compound & space group & system & functional & remark & result \\
\hline
amorphous In-Ga-Zn oxide (In:Ga:Zn = 5:1:6) & - & O atom (bonded to 3 In and 1 Zn; 3.32 Å from the defect) at an O vacancy holding one H (charge +1; as H on metal; the missing O was bonded to 2 In and 2 Zn; nearest metals Zn at 2.0 Å, In at 2.3 Å, Zn at 2.4 Å, In at 2.5 Å and Zn at 2.9 Å) & LAK on r2SCAN geometries & such values missed their lab check; a learned potential made the glass & quadrupole coupling C_Q of ¹⁷O -2.19 MHz \\
O-site N in amorphous In-Zn mixed oxide ([In]:[Zn] = 1:2) & - & at an O position whose bonds measured 2.02 and 2.04 Å to Zn and 2.09 and 2.16 Å to In before the defect was created & HISS & a learned potential made the glass; not checked against measurements, and a related check on crystals missed; one site in one model & transition level below conduction band (+1/-1) 0.83 eV; transition level above valence band (+1/-1) 2.11 eV \\
gas-phase reaction WF5(NHMe) → WF5 + NHMe & - & - & PBE0-D3(BJ) & - & W-N distance to the leaving ligand in the reactant 1.924 Å; total Wiberg-Mayer bond order to the leaving ligand 1.13; relaxed force constant of the bond that breaks 421 N/m; Bader charge on the leaving ligand in the reactant -0.27 e; electronic dissociation energy to unrelaxed fragments 421 kJ/mol \\
MgO & Fm-3m & Ge on Mg's site, charge +2, atom: O with 1 Ge at 1.94 Å and 5 Mg at 2.14 to 2.33 Å, 1.9 Å from the defect & r2SCAN ΔSCF & such values missed their lab check & core-level O 1s binding-energy shift (relative to the perfect crystal) 1.55 eV; initial-state part of the O 1s shift (relative to the perfect crystal) 1.83 eV; final-state (screening) part of the O 1s shift (relative to the perfect crystal) -0.28 eV \\
bcc Mo(110)/fcc Al(111) interface & - & listed from the bottom up, strained by up to 1.7%, each crystal's close-packed rows turned from the last one's by 12° & DFT-PBEsol & the same calculation in r2SCAN missed its lab check; an idealized interface & work of adhesion (between the lower Mo and the upper Al) 4.00 J/m² \\
a-InGaZnO4 (cooling rate 3 K/ps) & - & O atom (neighbours Ga at 1.96 Å (which has 5 O), In at 2.16 Å (5 O), In at 2.19 Å (6 O), In at 2.21 Å (4 O); 2.52 Å from the defect) at an O vacancy holding one H (charge +1; as H on metal; the missing O was bonded to 3 Ga; nearest metals Ga at 1.6 Å, Ga at 2.1 Å, Ga at 2.7 Å, Ga at 2.8 Å and In at 3.3 Å) & LAK on r2SCAN geometries & such values missed their lab check; a learned potential made the glass; includes a lasting rearrangement of the glass; the sign means little, as η is near 1 & quadrupole coupling C_Q of ¹⁷O 1.77 MHz; field-gradient asymmetry η 0.94 \\
decomposition of adsorbed CCHCH(O)CHC to adsorbed CCHCHO and adsorbed CHC on the Ir(111) surface & - & - & rev-vdW-DF2 & not checked against measurements & reaction energy (each species adsorbed separately) 0.11 eV \\
Na on Ta's site in amorphous Ta50N32O18 & - & mean over sites & DFT-r2SCAN & not checked against measurements; a learned potential made the glass & substitution energy (against bulk Na and bulk Ta) 1.05 eV \\
Cu2O(100) with 5.6 bridging OH per nm² (a model of copper's native oxide), carrying the product of Mo(CO)6 → Mo(CO)5* + CO & - & H2 adsorbed, 1.43 nm² cell, gas at 10 Pa & transition-state theory on optB88-vdW//r2SCAN+rVV10 & not checked against measurements & log10 of the equilibrium fractional coverage by the intact molecule, ignoring reactions (250 °C) -6.7 \\
reaction Ta((CH3)3CN)(N(CH3)2)N* → Ta((CH3)3CN)(N(CH3)2)* + N* on N-terminated ε-TaN(10-11) & - & - & harmonic transition-state theory on optB88-vdW//rev-vdW-DF2 & the same calculation in rev-vdW-DF2 missed its lab check on barriers & log10 of the forward rate constant in s⁻¹ (200 °C) 1.2; log10 of the forward rate constant in s⁻¹ (300 °C) 3.3; log10 of the forward rate constant in s⁻¹ (400 °C) 4.8; log10 of the backward rate constant in s⁻¹ (300 °C, per site at unit coverages) 8.0 \\
gas-phase reaction GaMe(OMe)2 → GaMe(OMe) + OMe & - & - & a collision-limit estimate on CCSD(T)//PBE0-D3(BJ) & not checked against measurements & log10 of an upper bound on the high-pressure rate constant in s⁻¹ (200 °C) -24.0; log10 of an upper bound on the high-pressure rate constant in s⁻¹ (300 °C) -16.5; log10 of an upper bound on the high-pressure rate constant in s⁻¹ (400 °C) -11.2 \\
cubic Al2Y & Fd-3m & aluminum–yttrium divacancy & RPBE + transition-state theory with r2SCAN vibrations & the same calculation in r2SCAN missed its lab check on diffusion in compounds & log10 of the defect's own diffusion coefficient in cm²/s at 300 °C -9.1 \\